Compound	Functional	Ideal work of separation (W_sep) [J m-2]	Shortest film–substrate distance [Å]	Interface dipole [eV]
film of rhombohedral RhF₃(01-12) on monoclinic Nb₂O₅(100)	r2SCAN+rVV10	1.36	2.00	1.44